Calculated properties

With HSE06 on r2SCAN geometries, we obtain for an O atom (bonded to 2 In and 2 Ga; 3.95 Å from the defect) at interstitial H (charge -1; as H on metal; nearest metals Ga at 1.5 Å, Zn at 2.5 Å, In at 2.6 Å, Zn at 2.9 Å and In at 3.3 Å) in amorphous InGaZnO4 (cooled at 270 K/ps) (remark: such values missed their lab check; a learned potential made the glass; usually not the lowest form at this charge) a quadrupole coupling C_Q of ¹⁷O of 4.99 MHz.